bare monoclinic HfO2(-111), N atom (bonded to 3 H, and to Hf of the surface; donating an H bond to O) of intact adsorbed NH3, coverage 0.76 per nm² by r²SCAN on r²SCAN+rVV10 geometries → Bader charge of N (ground state) -1.28 e, Bader charge of N (with the core hole, counting its charge) -1.31 e, adsorbate's gain of Bader electrons with the core hole (which overstates the charge transfer) 0.17
reaction Al(CH3CH(CH2)CH3)(N(CH3)2)* → Al(CH3CH(CH2)CH3)* + N(CH3)2* on Al-terminated γ-TiAl(110) by harmonic transition-state theory on optB88-vdW//rev-vdW-DF2 (remark: the same calculation in rev-vdW-DF2 missed its lab check on barriers) → log10 of the forward rate constant in s⁻¹ (200 °C) 5.4, log10 of the forward rate constant in s⁻¹ (300 °C) 6.8, log10 of the forward rate constant in s⁻¹ (400 °C) 7.8, log10 of the backward rate constant in s⁻¹ (300 °C, per site at unit coverages) 8.7